Relaxed structures from a DFT study of Mo substituting for Cu at the Σ5 (310)[001] symmetric tilt grain boundary in fcc Cu; one Mo atom per 0.20 nm² of boundary, pulled along its normal at 0 K with the lateral lattice held, 40-site bicrystal 3.6 Å across at its narrowest with boundaries 12 Å apart

They can include metastable forms, forms that only their symmetry keeps from distorting, and reference structures, such as a clean host or a free molecule. Many lattices were held, and may come from another functional. Learned potentials proposed many of the starting structures, and made any amorphous part.

A periodic cell (38 Cu and 2 Mo atoms, net moment 4.1 μB), relaxed in r2SCAN with the lattice held, which leaves a tensile stress of 0.2 GPa along z:
40
Lattice="3.5828 0 0 0 5.6649 0 0 0 23.3143" pbc="T T T"
Cu 0.896 0.984 0.007
Mo 2.687 4.708 0.007
Cu 0.896 3.128 1.183
Cu 2.687 1.421 1.598
Cu 0.896 5.396 2.115
Cu 2.687 3.722 2.732
Cu 0.896 1.974 3.334
Cu 2.687 0.296 3.859
Cu 0.896 4.266 4.41
Cu 2.687 2.557 5
Cu 0.896 0.848 5.566
Cu 2.687 4.819 6.106
Cu 0.896 3.11 6.672
Cu 2.687 1.401 7.261
Cu 0.896 5.371 7.813
Cu 2.687 3.693 8.338
Cu 0.896 1.945 8.939
Cu 2.687 0.271 9.557
Cu 0.896 4.246 10.074
Cu 2.687 2.538 10.488
Mo 0.896 0.958 11.665
Cu 2.688 4.682 11.664
Cu 2.687 2.539 12.841
Cu 0.896 4.246 13.255
Cu 2.687 0.271 13.773
Cu 0.896 1.945 14.389
Cu 2.687 3.693 14.992
Cu 0.896 5.371 15.517
Cu 2.687 1.4 16.068
Cu 0.896 3.109 16.658
Cu 2.687 4.818 17.224
Cu 0.895 0.847 17.763
Cu 2.687 2.556 18.33
Cu 0.896 4.265 18.918
Cu 2.687 0.295 19.471
Cu 0.896 1.973 19.995
Cu 2.687 3.721 20.597
Cu 0.896 5.395 21.214
Cu 2.687 1.42 21.731
Cu 0.896 3.128 22.146

A periodic cell (38 Cu and 2 Mo atoms, net moment 4.3 μB), relaxed in r2SCAN with the lattice held, which leaves a tensile stress of 5.6 GPa along z:
40
Lattice="3.5828 0 0 0 5.6649 0 0 0 24.0137" pbc="T T T"
Cu 0.897 0.938 0.008
Mo 2.688 4.659 0.008
Cu 0.897 3.077 1.211
Cu 2.689 1.364 1.663
Cu 0.897 5.35 2.174
Cu 2.689 3.681 2.813
Cu 0.897 1.946 3.43
Cu 2.689 0.266 3.979
Cu 0.897 4.246 4.548
Cu 2.688 2.546 5.148
Cu 0.897 0.844 5.728
Cu 2.688 4.819 6.296
Cu 0.896 3.117 6.876
Cu 2.688 1.416 7.476
Cu 0.896 5.397 8.043
Cu 2.687 3.717 8.593
Cu 0.896 1.982 9.21
Cu 2.687 0.312 9.849
Cu 0.895 4.299 10.358
Cu 2.687 2.586 10.811
Mo 0.895 1.003 12.015
Cu 2.686 4.725 12.015
Cu 2.686 2.586 13.219
Cu 0.894 4.299 13.67
Cu 2.686 0.312 14.181
Cu 0.895 1.982 14.82
Cu 2.687 3.716 15.437
Cu 0.895 5.396 15.986
Cu 2.687 1.416 16.555
Cu 0.896 3.116 17.154
Cu 2.687 4.817 17.734
Cu 0.896 0.843 18.302
Cu 2.688 2.545 18.882
Cu 0.896 4.245 19.481
Cu 2.688 0.265 20.049
Cu 0.896 1.945 20.598
Cu 2.688 3.679 21.216
Cu 0.897 5.349 21.855
Cu 2.688 1.362 22.364
Cu 0.897 3.076 22.818

A periodic cell (38 Cu and 2 Mo atoms, net moment 4.6 μB), relaxed in r2SCAN with the lattice held, which leaves a tensile stress of 10.2 GPa along z:
40
Lattice="3.5828 0 0 0 5.6649 0 0 0 24.7131" pbc="T T T"
Cu 0.899 0.913 0.006
Mo 2.69 4.631 0.005
Cu 0.899 3.046 1.239
Cu 2.69 1.328 1.727
Cu 0.899 5.323 2.231
Cu 2.69 3.655 2.895
Cu 0.899 1.932 3.525
Cu 2.69 0.25 4.096
Cu 0.899 4.237 4.683
Cu 2.691 2.544 5.293
Cu 0.899 0.848 5.887
Cu 2.691 4.826 6.48
Cu 0.899 3.13 7.075
Cu 2.69 1.436 7.684
Cu 0.899 5.424 8.272
Cu 2.69 3.742 8.842
Cu 0.899 2.019 9.472
Cu 2.69 0.351 10.137
Cu 0.899 4.346 10.641
Cu 2.69 2.628 11.128
Mo 0.899 1.043 12.361
Cu 2.69 4.76 12.362
Cu 2.69 2.628 13.595
Cu 0.899 4.345 14.083
Cu 2.69 0.351 14.588
Cu 0.899 2.019 15.252
Cu 2.69 3.741 15.881
Cu 0.899 5.424 16.452
Cu 2.69 1.436 17.039
Cu 0.899 3.129 17.649
Cu 2.69 4.825 18.244
Cu 0.899 0.847 18.837
Cu 2.69 2.543 19.432
Cu 0.899 4.237 20.041
Cu 2.69 0.249 20.628
Cu 0.899 1.931 21.199
Cu 2.69 3.654 21.828
Cu 0.899 5.322 22.494
Cu 2.69 1.327 22.998
Cu 0.899 3.045 23.485

A periodic cell (38 Cu and 2 Mo atoms, net moment 5 μB), relaxed in r2SCAN with the lattice held, which leaves a tensile stress of 14.1 GPa along z:
40
Lattice="3.5828 0 0 0 5.6649 0 0 0 25.4126" pbc="T T T"
Cu 0.9 0.903 0.002
Mo 2.691 4.614 0.003
Cu 0.9 3.026 1.269
Cu 2.692 1.305 1.787
Cu 0.9 5.304 2.286
Cu 2.692 3.635 2.981
Cu 0.901 1.92 3.62
Cu 2.692 0.237 4.209
Cu 0.901 4.228 4.818
Cu 2.692 2.539 5.438
Cu 0.901 0.846 6.047
Cu 2.692 4.827 6.664
Cu 0.901 3.134 7.273
Cu 2.692 1.445 7.893
Cu 0.901 5.436 8.502
Cu 2.692 3.753 9.091
Cu 0.9 2.038 9.73
Cu 2.692 0.37 10.425
Cu 0.9 4.369 10.924
Cu 2.691 2.648 11.442
Mo 0.9 1.06 12.709
Cu 2.691 4.771 12.709
Cu 2.691 2.648 13.975
Cu 0.9 4.369 14.494
Cu 2.691 0.37 14.993
Cu 0.9 2.039 15.687
Cu 2.691 3.754 16.326
Cu 0.9 5.437 16.916
Cu 2.691 1.446 17.524
Cu 0.9 3.136 18.144
Cu 2.691 4.828 18.754
Cu 0.9 0.847 19.37
Cu 2.691 2.54 19.979
Cu 0.9 4.229 20.6
Cu 2.691 0.238 21.208
Cu 0.9 1.921 21.798
Cu 2.691 3.636 22.437
Cu 0.9 5.305 23.131
Cu 2.691 1.306 23.631
Cu 0.9 3.027 24.149

A periodic cell (38 Cu and 2 Mo atoms, net moment 5.4 μB), relaxed in r2SCAN with the lattice held, which leaves a tensile stress of 17.1 GPa along z:
40
Lattice="3.5828 0 0 0 5.6649 0 0 0 26.112" pbc="T T T"
Cu 0.904 0.9 0.002
Mo 2.695 4.604 0.003
Cu 0.904 3.013 1.305
Cu 2.695 1.291 1.85
Cu 0.904 5.29 2.345
Cu 2.695 3.62 3.073
Cu 0.904 1.91 3.719
Cu 2.695 0.228 4.327
Cu 0.904 4.221 4.956
Cu 2.695 2.534 5.589
Cu 0.904 0.843 6.212
Cu 2.695 4.827 6.848
Cu 0.903 3.137 7.473
Cu 2.695 1.451 8.104
Cu 0.903 5.443 8.735
Cu 2.695 3.76 9.341
Cu 0.903 2.052 9.987
Cu 2.695 0.379 10.711
Cu 0.903 4.379 11.211
Cu 2.694 2.656 11.756
Mo 0.903 1.066 13.06
Cu 2.694 4.77 13.057
Cu 2.695 2.657 14.362
Cu 0.903 4.381 14.904
Cu 2.694 0.38 15.402
Cu 0.903 2.051 16.128
Cu 2.694 3.761 16.775
Cu 0.904 5.443 17.381
Cu 2.694 1.45 18.011
Cu 0.904 3.137 18.643
Cu 2.695 4.827 19.268
Cu 0.903 0.844 19.904
Cu 2.695 2.534 20.528
Cu 0.904 4.221 21.159
Cu 2.695 0.228 21.789
Cu 0.904 1.911 22.397
Cu 2.695 3.621 23.043
Cu 0.905 5.291 23.771
Cu 2.695 1.291 24.266
Cu 0.904 3.015 24.811

A periodic cell (38 Cu and 2 Mo atoms, net moment 5.8 μB), relaxed in r2SCAN with the lattice held, which leaves a tensile stress of 19.3 GPa along z:
40
Lattice="3.5828 0 0 0 5.6649 0 0 0 26.8114" pbc="T T T"
Cu 0.902 0.934 -0.001
Mo 2.694 4.623 -0.001
Cu 0.902 3.032 1.344
Cu 2.693 1.306 1.91
Cu 0.901 5.305 2.406
Cu 2.692 3.627 3.166
Cu 0.901 1.918 3.815
Cu 2.692 0.234 4.442
Cu 0.9 4.223 5.093
Cu 2.691 2.535 5.734
Cu 0.9 0.844 6.374
Cu 2.691 4.825 7.029
Cu 0.9 3.133 7.669
Cu 2.692 1.446 8.31
Cu 0.9 5.435 8.962
Cu 2.692 3.751 9.588
Cu 0.901 2.042 10.237
Cu 2.693 0.364 10.997
Cu 0.902 4.362 11.493
Cu 2.693 2.636 12.06
Mo 0.903 1.047 13.409
Cu 2.695 4.737 13.403
Cu 2.696 2.64 14.751
Cu 0.905 4.365 15.316
Cu 2.697 0.366 15.811
Cu 0.906 2.044 16.571
Cu 2.698 3.754 17.221
Cu 0.907 5.437 17.848
Cu 2.698 1.448 18.499
Cu 0.907 3.136 19.14
Cu 2.699 4.827 19.78
Cu 0.907 0.847 20.436
Cu 2.698 2.538 21.075
Cu 0.907 4.225 21.716
Cu 2.698 0.236 22.368
Cu 0.906 1.919 22.994
Cu 2.697 3.629 23.643
Cu 0.905 5.306 24.403
Cu 2.696 1.307 24.899
Cu 0.904 3.033 25.465

A periodic cell (38 Cu and 2 Mo atoms, net moment 6.2 μB), relaxed in r2SCAN with the lattice held, which leaves a tensile stress of 21.0 GPa along z:
40
Lattice="3.5828 0 0 0 5.6649 0 0 0 27.5109" pbc="T T T"
Cu 0.904 0.996 0.002
Mo 2.695 4.667 0.001
Cu 0.903 3.076 1.398
Cu 2.695 1.346 1.975
Cu 0.904 5.341 2.477
Cu 2.695 3.652 3.273
Cu 0.903 1.939 3.92
Cu 2.694 0.252 4.563
Cu 0.903 4.233 5.241
Cu 2.695 2.541 5.887
Cu 0.904 0.845 6.541
Cu 2.695 4.819 7.217
Cu 0.904 3.123 7.871
Cu 2.694 1.431 8.518
Cu 0.903 5.412 9.194
Cu 2.694 3.725 9.839
Cu 0.903 2.011 10.485
Cu 2.695 0.323 11.281
Cu 0.903 4.317 11.782
Cu 2.695 2.586 12.363
Mo 0.903 0.998 13.768
Cu 2.695 4.669 13.755
Cu 2.696 2.592 15.155
Cu 0.905 4.321 15.732
Cu 2.697 0.326 16.23
Cu 0.905 2.013 17.027
Cu 2.697 3.727 17.676
Cu 0.906 5.414 18.32
Cu 2.697 1.433 18.997
Cu 0.906 3.125 19.642
Cu 2.698 4.82 20.297
Cu 0.907 0.846 20.973
Cu 2.698 2.541 21.626
Cu 0.906 4.234 22.273
Cu 2.697 0.253 22.95
Cu 0.906 1.94 23.594
Cu 2.697 3.654 24.241
Cu 0.905 5.341 25.038
Cu 2.696 1.347 25.537
Cu 0.904 3.076 26.117

A periodic cell (38 Cu and 2 Mo atoms, net moment 6.5 μB), relaxed in r2SCAN with the lattice held, which leaves a tensile stress of 22.0 GPa along z:
40
Lattice="3.5828 0 0 0 5.6649 0 0 0 28.2103" pbc="T T T"
Cu 0.901 1.086 -0.001
Cu 0.901 3.144 1.46
Cu 2.692 1.403 2.039
Cu 0.9 5.394 2.569
Cu 2.693 3.69 3.384
Cu 0.902 1.973 4.025
Cu 2.693 0.281 4.686
Cu 0.903 4.251 5.381
Cu 2.695 2.552 6.042
Cu 0.903 0.849 6.705
Cu 2.695 4.816 7.401
Cu 0.903 3.113 8.063
Cu 2.694 1.413 8.726
Cu 0.903 5.383 9.422
Cu 2.694 3.691 10.08
Cu 0.903 1.975 10.72
Cu 2.695 0.269 11.531
Cu 0.904 4.256 12.063
Cu 2.695 2.513 12.655
Cu 2.695 4.586 14.096
Mo 0.903 0.945 14.168
Cu 2.697 2.55 15.583
Cu 0.906 4.28 16.148
Cu 2.698 0.286 16.661
Cu 0.906 1.983 17.485
Cu 2.697 3.704 18.133
Cu 0.906 5.394 18.796
Cu 2.698 1.423 19.489
Cu 0.907 3.12 20.145
Cu 2.698 4.821 20.808
Cu 0.906 0.853 21.505
Cu 2.698 2.555 22.17
Cu 0.906 4.253 22.826
Cu 2.697 0.282 23.521
Cu 0.905 1.972 24.179
Cu 2.695 3.69 24.823
Cu 0.903 5.39 25.642
Cu 2.694 1.399 26.166
Cu 0.902 3.135 26.739
Mo 2.692 4.727 28.193

A periodic cell (38 Cu and 2 Mo atoms), relaxed in PBEsol with the lattice held, which leaves a tensile stress of 0.8 GPa along z:
40
Lattice="3.5692 0 0 0 5.6434 0 0 0 23.2259" pbc="T T T"
Cu 0.897 0.962 -0.001
Mo 2.681 4.675 -0.001
Cu 0.896 3.115 1.165
Cu 2.681 1.405 1.565
Cu 0.897 5.362 2.084
Cu 2.681 3.7 2.705
Cu 0.897 1.956 3.307
Cu 2.681 0.289 3.832
Cu 0.897 4.244 4.383
Cu 2.681 2.543 4.97
Cu 0.897 0.84 5.536
Cu 2.681 4.798 6.075
Cu 0.897 3.095 6.642
Cu 2.681 1.394 7.228
Cu 0.897 5.349 7.78
Cu 2.682 3.681 8.305
Cu 0.896 1.937 8.906
Cu 2.681 0.275 9.527
Cu 0.897 4.233 10.046
Cu 2.681 2.522 10.446
Mo 0.897 0.961 11.612
Cu 2.681 4.675 11.612
Cu 2.681 2.522 12.778
Cu 0.897 4.232 13.178
Cu 2.681 0.275 13.696
Cu 0.896 1.936 14.318
Cu 2.681 3.68 14.919
Cu 0.897 5.348 15.444
Cu 2.681 1.393 15.996
Cu 0.896 3.094 16.582
Cu 2.681 4.797 17.149
Cu 0.896 0.84 17.688
Cu 2.681 2.543 18.254
Cu 0.896 4.244 18.84
Cu 2.681 0.288 19.393
Cu 0.897 1.956 19.918
Cu 2.681 3.7 20.519
Cu 0.897 5.362 21.14
Cu 2.681 1.404 21.659
Cu 0.896 3.114 22.059

A periodic cell (38 Cu and 2 Mo atoms), relaxed in PBEsol with the lattice held, which leaves a tensile stress of 6.5 GPa along z:
40
Lattice="3.5692 0 0 0 5.6434 0 0 0 23.9227" pbc="T T T"
Cu 0.888 0.918 0
Mo 2.673 4.638 0.001
Cu 0.888 3.071 1.19
Cu 2.673 1.353 1.628
Cu 0.888 5.323 2.141
Cu 2.673 3.666 2.782
Cu 0.888 1.936 3.402
Cu 2.673 0.264 3.951
Cu 0.888 4.229 4.521
Cu 2.673 2.537 5.115
Cu 0.888 0.84 5.697
Cu 2.673 4.8 6.265
Cu 0.888 3.103 6.847
Cu 2.673 1.411 7.441
Cu 0.888 5.376 8.011
Cu 2.673 3.704 8.56
Cu 0.888 1.974 9.18
Cu 2.673 0.317 9.82
Cu 0.888 4.287 10.334
Cu 2.673 2.569 10.772
Mo 0.888 1.003 11.962
Cu 2.673 4.722 11.961
Cu 2.673 2.569 13.151
Cu 0.888 4.287 13.589
Cu 2.673 0.317 14.103
Cu 0.888 1.974 14.743
Cu 2.673 3.705 15.363
Cu 0.888 5.376 15.913
Cu 2.673 1.412 16.483
Cu 0.888 3.104 17.077
Cu 2.673 4.8 17.658
Cu 0.888 0.84 18.226
Cu 2.673 2.537 18.808
Cu 0.888 4.229 19.402
Cu 2.673 0.264 19.973
Cu 0.888 1.936 20.522
Cu 2.673 3.666 21.142
Cu 0.888 5.324 21.782
Cu 2.673 1.353 22.296
Cu 0.888 3.072 22.734

A periodic cell (38 Cu and 2 Mo atoms, net moment 0.1 μB), relaxed in PBEsol with the lattice held, which leaves a tensile stress of 11.3 GPa along z:
40
Lattice="3.5692 0 0 0 5.6434 0 0 0 24.6194" pbc="T T T"
Cu 0.888 0.892 0.002
Mo 2.672 4.618 0.001
Cu 0.887 3.045 1.215
Cu 2.672 1.319 1.688
Cu 0.887 5.297 2.197
Cu 2.671 3.641 2.861
Cu 0.887 1.919 3.497
Cu 2.671 0.244 4.067
Cu 0.886 4.214 4.66
Cu 2.671 2.528 5.261
Cu 0.886 0.834 5.86
Cu 2.671 4.796 6.453
Cu 0.886 3.103 7.053
Cu 2.671 1.417 7.654
Cu 0.886 5.387 8.247
Cu 2.671 3.713 8.816
Cu 0.886 1.991 9.452
Cu 2.672 0.333 10.116
Cu 0.887 4.312 10.627
Cu 2.671 2.586 11.097
Mo 0.887 1.015 12.309
Cu 2.672 4.74 12.312
Cu 2.672 2.587 13.524
Cu 0.888 4.313 13.997
Cu 2.673 0.336 14.507
Cu 0.889 1.993 15.172
Cu 2.673 3.715 15.807
Cu 0.888 5.39 16.376
Cu 2.673 1.42 16.969
Cu 0.888 3.106 17.571
Cu 2.673 4.8 18.17
Cu 0.888 0.836 18.762
Cu 2.674 2.531 19.361
Cu 0.888 4.216 19.964
Cu 2.673 0.246 20.556
Cu 0.889 1.921 21.125
Cu 2.673 3.643 21.762
Cu 0.888 5.299 22.425
Cu 2.673 1.32 22.936
Cu 0.888 3.046 23.407

A periodic cell (38 Cu and 2 Mo atoms, net moment 0.2 μB), relaxed in PBEsol with the lattice held, which leaves a tensile stress of 15.2 GPa along z:
40
Lattice="3.5692 0 0 0 5.6434 0 0 0 25.3162" pbc="T T T"
Cu 0.887 0.881 -0.001
Mo 2.671 4.611 -0.001
Cu 0.887 3.033 1.236
Cu 2.671 1.301 1.74
Cu 0.887 5.282 2.245
Cu 2.671 3.625 2.937
Cu 0.887 1.909 3.588
Cu 2.671 0.231 4.175
Cu 0.887 4.203 4.794
Cu 2.671 2.522 5.403
Cu 0.887 0.831 6.019
Cu 2.671 4.795 6.637
Cu 0.887 3.103 7.252
Cu 2.671 1.422 7.861
Cu 0.886 5.394 8.48
Cu 2.671 3.716 9.068
Cu 0.886 2 9.719
Cu 2.671 0.343 10.411
Cu 0.886 4.325 10.916
Cu 2.671 2.593 11.42
Mo 0.886 1.015 12.655
Cu 2.671 4.744 12.657
Cu 2.671 2.592 13.894
Cu 0.886 4.325 14.398
Cu 2.671 0.343 14.904
Cu 0.886 2.001 15.596
Cu 2.671 3.716 16.246
Cu 0.886 5.394 16.834
Cu 2.671 1.422 17.453
Cu 0.887 3.103 18.062
Cu 2.671 4.795 18.677
Cu 0.887 0.83 19.295
Cu 2.671 2.522 19.911
Cu 0.887 4.204 20.519
Cu 2.671 0.231 21.139
Cu 0.887 1.909 21.726
Cu 2.671 3.625 22.377
Cu 0.887 5.282 23.069
Cu 2.671 1.301 23.574
Cu 0.887 3.033 24.078

A periodic cell (38 Cu and 2 Mo atoms, net moment 0.5 μB), relaxed in PBEsol with the lattice held, which leaves a tensile stress of 18.3 GPa along z:
40
Lattice="3.5692 0 0 0 5.6434 0 0 0 26.013" pbc="T T T"
Cu 0.889 3.044 1.256
Cu 2.674 1.306 1.789
Cu 0.89 5.288 2.29
Cu 2.674 3.628 3.014
Cu 0.89 1.915 3.677
Cu 2.674 0.233 4.283
Cu 0.89 4.204 4.929
Cu 2.675 2.524 5.546
Cu 0.89 0.833 6.179
Cu 2.675 4.797 6.82
Cu 0.89 3.105 7.452
Cu 2.674 1.424 8.069
Cu 0.889 5.395 8.716
Cu 2.674 3.714 9.32
Cu 0.89 2.001 9.984
Cu 2.674 0.34 10.709
Cu 0.889 4.322 11.209
Cu 2.674 2.584 11.744
Mo 0.89 1.003 13.003
Cu 2.674 4.734 13.004
Cu 2.674 2.583 14.263
Cu 0.889 4.321 14.798
Cu 2.673 0.339 15.297
Cu 0.888 2 16.022
Cu 2.673 3.713 16.686
Cu 0.888 5.395 17.29
Cu 2.673 1.423 17.937
Cu 0.889 3.104 18.554
Cu 2.674 4.796 19.186
Cu 0.889 0.831 19.828
Cu 2.673 2.523 20.459
Cu 0.889 4.204 21.076
Cu 2.673 0.233 21.724
Cu 0.889 1.914 22.327
Cu 2.674 3.626 22.991
Cu 0.889 5.287 23.716
Cu 2.674 1.305 24.215
Cu 0.889 3.043 24.75
Cu 0.889 0.893 26.009
Mo 2.674 4.623 26.008

A periodic cell (38 Cu and 2 Mo atoms, net moment 0.8 μB), relaxed in PBEsol with the lattice held, which leaves a tensile stress of 20.7 GPa along z:
40
Lattice="3.5692 0 0 0 5.6434 0 0 0 26.7098" pbc="T T T"
Mo 2.674 4.652 -0.003
Cu 0.889 3.071 1.274
Cu 2.674 1.328 1.836
Cu 0.89 5.309 2.329
Cu 2.674 3.642 3.09
Cu 0.889 1.928 3.766
Cu 2.674 0.242 4.388
Cu 0.89 4.207 5.063
Cu 2.674 2.524 5.69
Cu 0.89 0.83 6.337
Cu 2.675 4.792 7.001
Cu 0.889 3.098 7.651
Cu 2.674 1.413 8.275
Cu 0.889 5.379 8.952
Cu 2.674 3.693 9.573
Cu 0.89 1.979 10.249
Cu 2.675 0.312 11.012
Cu 0.89 4.291 11.504
Cu 2.675 2.547 12.067
Cu 2.674 4.699 13.346
Mo 0.889 0.97 13.352
Cu 2.674 2.551 14.63
Cu 0.89 4.294 15.19
Cu 2.674 0.313 15.683
Cu 0.89 1.981 16.445
Cu 2.675 3.694 17.121
Cu 0.89 5.38 17.743
Cu 2.674 1.414 18.419
Cu 0.89 3.098 19.044
Cu 2.674 4.792 19.692
Cu 0.89 0.832 20.357
Cu 2.675 2.525 21.005
Cu 0.889 4.209 21.631
Cu 2.673 0.243 22.307
Cu 0.89 1.929 22.929
Cu 2.674 3.642 23.603
Cu 0.89 5.31 24.364
Cu 2.675 1.33 24.859
Cu 0.89 3.074 25.421
Cu 0.89 0.923 26.702

A periodic cell (38 Cu and 2 Mo atoms, net moment 1.1 μB), relaxed in PBEsol with the lattice held, which leaves a tensile stress of 22.4 GPa along z:
40
Lattice="3.5692 0 0 0 5.6434 0 0 0 27.4065" pbc="T T T"
Mo 2.672 4.702 0.021
Cu 0.886 3.117 1.3
Cu 2.673 1.372 1.881
Cu 0.888 5.351 2.358
Cu 2.672 3.678 3.163
Cu 0.887 1.958 3.856
Cu 2.671 0.264 4.498
Cu 0.887 4.22 5.205
Cu 2.672 2.53 5.836
Cu 0.888 0.832 6.502
Cu 2.672 4.786 7.188
Cu 0.887 3.088 7.853
Cu 2.672 1.398 8.486
Cu 0.888 5.354 9.19
Cu 2.672 3.661 9.834
Cu 0.887 1.941 10.521
Cu 2.672 0.265 11.328
Cu 0.887 4.24 11.806
Cu 2.671 2.493 12.397
Mo 0.887 0.919 13.703
Cu 2.672 4.643 13.695
Cu 2.671 2.497 14.999
Cu 0.887 4.244 15.586
Cu 2.671 0.267 16.065
Cu 0.887 1.943 16.87
Cu 2.671 3.663 17.557
Cu 0.886 5.356 18.202
Cu 2.671 1.4 18.905
Cu 0.886 3.09 19.539
Cu 2.672 4.788 20.202
Cu 0.887 0.834 20.887
Cu 2.671 2.532 21.555
Cu 0.887 4.223 22.188
Cu 2.671 0.268 22.895
Cu 0.887 1.96 23.536
Cu 2.671 3.678 24.218
Cu 0.886 5.358 25.022
Cu 2.672 1.385 25.508
Cu 0.887 3.135 26.103
Cu 0.887 0.977 27.394

A periodic cell (38 Cu and 2 Mo atoms, net moment 1.3 μB), relaxed in PBEsol with the lattice held, which leaves a tensile stress of 23.6 GPa along z:
40
Lattice="3.5692 0 0 0 5.6434 0 0 0 28.1033" pbc="T T T"
Cu 0.886 3.194 1.312
Cu 2.67 1.445 1.921
Cu 0.885 5.417 2.383
Cu 2.67 3.733 3.234
Cu 0.887 2.002 3.938
Cu 2.671 0.298 4.613
Cu 0.885 4.239 5.341
Cu 2.67 2.539 5.985
Cu 0.885 0.836 6.67
Cu 2.669 4.781 7.368
Cu 0.885 3.077 8.053
Cu 2.669 1.378 8.695
Cu 0.885 5.319 9.425
Cu 2.669 3.616 10.101
Cu 0.885 1.885 10.804
Cu 2.669 0.2 11.657
Cu 0.884 4.171 12.118
Cu 2.669 2.423 12.727
Mo 0.885 0.85 14.045
Cu 2.669 4.569 14.046
Cu 2.669 2.422 15.364
Cu 0.885 4.171 15.973
Cu 2.671 0.2 16.435
Cu 0.885 1.885 17.287
Cu 2.669 3.616 17.99
Cu 0.884 5.319 18.663
Cu 2.669 1.377 19.393
Cu 0.885 3.077 20.036
Cu 2.67 4.781 20.721
Cu 0.886 0.836 21.421
Cu 2.67 2.541 22.105
Cu 0.885 4.24 22.749
Cu 2.669 0.3 23.476
Cu 0.885 2.002 24.153
Cu 2.669 3.734 24.854
Cu 0.885 5.418 25.707
Cu 2.67 1.448 26.168
Cu 0.885 3.195 26.78
Cu 0.886 1.049 28.096
Mo 2.67 4.769 28.098

A periodic cell (38 Cu and 2 Mo atoms, net moment 1.4 μB), relaxed in PBEsol with the lattice held, which leaves a tensile stress of 24.0 GPa along z:
40
Lattice="3.5692 0 0 0 5.6434 0 0 0 28.4517" pbc="T T T"
Cu 0.887 3.235 1.311
Cu 2.671 1.487 1.937
Cu 0.886 5.453 2.386
Cu 2.671 3.761 3.265
Cu 0.887 2.021 3.975
Cu 2.671 0.314 4.674
Cu 0.887 4.246 5.41
Cu 2.671 2.545 6.056
Cu 0.886 0.837 6.75
Cu 2.672 4.777 7.456
Cu 0.887 3.068 8.151
Cu 2.671 1.365 8.803
Cu 0.887 5.296 9.539
Cu 2.671 3.589 10.234
Cu 0.886 1.848 10.951
Cu 2.671 0.162 11.825
Cu 0.887 4.131 12.274
Cu 2.671 2.387 12.889
Mo 0.887 0.807 14.191
Cu 2.671 4.525 14.222
Cu 2.671 2.372 15.537
Cu 0.887 4.121 16.163
Cu 2.671 0.157 16.619
Cu 0.886 1.85 17.496
Cu 2.672 3.588 18.199
Cu 0.887 5.295 18.896
Cu 2.672 1.361 19.633
Cu 0.887 3.064 20.28
Cu 2.671 4.772 20.975
Cu 0.885 0.833 21.684
Cu 2.67 2.542 22.378
Cu 0.887 4.244 23.027
Cu 2.671 0.312 23.764
Cu 0.885 2.019 24.459
Cu 2.67 3.758 25.171
Cu 0.886 5.447 26.05
Cu 2.67 1.48 26.499
Cu 0.886 3.225 27.115
Cu 0.888 1.085 28.445
Mo 2.671 4.802 28.426

A periodic cell (38 Cu and 2 Mo atoms, net moment 3.2 μB), relaxed in RPBE with the lattice held, which leaves a tensile stress of 0.9 GPa along z:
40
Lattice="3.6801 0 0 0 5.8187 0 0 0 23.9472" pbc="T T T"
Cu 0.921 0.975 0.002
Mo 2.76 4.825 0.003
Cu 0.92 3.21 1.198
Cu 2.76 1.44 1.619
Cu 0.92 5.523 2.149
Cu 2.761 3.812 2.784
Cu 0.92 2.016 3.409
Cu 2.76 0.292 3.953
Cu 0.92 4.374 4.522
Cu 2.76 2.622 5.124
Cu 0.92 0.867 5.708
Cu 2.76 4.946 6.27
Cu 0.92 3.191 6.853
Cu 2.76 1.439 7.456
Cu 0.92 5.52 8.025
Cu 2.76 3.795 8.57
Cu 0.92 1.999 9.194
Cu 2.761 0.287 9.83
Cu 0.92 4.369 10.358
Cu 2.76 2.6 10.78
Mo 0.92 0.982 11.976
Cu 2.76 4.833 11.976
Cu 2.76 2.597 13.172
Cu 0.92 4.366 13.593
Cu 2.761 0.284 14.122
Cu 0.921 1.996 14.758
Cu 2.76 3.792 15.383
Cu 0.92 5.515 15.926
Cu 2.761 1.435 16.496
Cu 0.92 3.187 17.099
Cu 2.761 4.941 17.683
Cu 0.921 0.863 18.243
Cu 2.761 2.618 18.827
Cu 0.921 4.37 19.431
Cu 2.761 0.29 19.999
Cu 0.921 2.013 20.543
Cu 2.761 3.81 21.167
Cu 0.92 5.523 21.803
Cu 2.761 1.441 22.332
Cu 0.921 3.21 22.753

A periodic cell (38 Cu and 2 Mo atoms, net moment 3.5 μB), relaxed in RPBE with the lattice held, which leaves a tensile stress of 5.1 GPa along z:
40
Lattice="3.6801 0 0 0 5.8187 0 0 0 24.6656" pbc="T T T"
Cu 0.918 0.933 0.002
Mo 2.758 4.786 0.002
Cu 0.918 3.166 1.223
Cu 2.758 1.391 1.684
Cu 0.918 5.484 2.206
Cu 2.758 3.776 2.865
Cu 0.918 1.993 3.507
Cu 2.758 0.266 4.075
Cu 0.918 4.357 4.662
Cu 2.758 2.613 5.276
Cu 0.918 0.865 5.874
Cu 2.758 4.947 6.464
Cu 0.918 3.199 7.062
Cu 2.758 1.455 7.676
Cu 0.918 5.546 8.264
Cu 2.758 3.818 8.831
Cu 0.918 2.036 9.472
Cu 2.758 0.328 10.132
Cu 0.918 4.421 10.654
Cu 2.758 2.645 11.114
Mo 0.918 1.027 12.336
Cu 2.758 4.878 12.335
Cu 2.758 2.646 13.557
Cu 0.918 4.422 14.016
Cu 2.758 0.328 14.538
Cu 0.918 2.036 15.198
Cu 2.758 3.819 15.839
Cu 0.918 5.546 16.407
Cu 2.758 1.455 16.994
Cu 0.918 3.199 17.608
Cu 2.758 4.948 18.207
Cu 0.918 0.866 18.796
Cu 2.758 2.614 19.394
Cu 0.918 4.358 20.009
Cu 2.758 0.267 20.596
Cu 0.918 1.994 21.164
Cu 2.758 3.776 21.806
Cu 0.918 5.484 22.465
Cu 2.758 1.391 22.986
Cu 0.918 3.167 23.447
